Calculated properties

Formula; Symmetry; Case; Theory; Charge-state transition level (+/0) referenced to the VBM [eV]; Charge-state transition level (+/0) under the CBM [eV]
Mg2 O3 Zn1; Cmc2_1; Al on the Mg site; HSE06; 4.19; 0.11